Simulation summary

crystal, system, method, remark, electron affinity [eV]
GeBi₂Te₄, "sheet, -1.6% in-plane biaxial strain", DFT-PBEsol, doubtful, 4.53
indium monosulfide (InS), "sheet, uniaxial ε = +1.2% along the shortest lattice translation", hybrid DFT (HSE06), -, 4.11
PtSe2, "sheet, +3% biaxial strain in its plane", DFT-PBEsol, -, 4.51
BiSbSeTe₂, "sheet, uniaxially strained in-plane by +3%, normal to a shortest lattice vector", DFT (r2SCAN), -, 4.68
zinc oxide (ZnO), sheet, DFT-PBE, -, 3.61
SnBiSbTe4, sheet, LAK, -, 4.21
GaIn₅Te₂Se₄, "sheet, +1.5% in-plane biaxial strain", revPBE, doubtful, 4.18
ordered Cd₀.₅Zn₀.₅Br₂, "sheet, cell parameters taken from CdZnCl₄", DFT-PBE, -, 3.44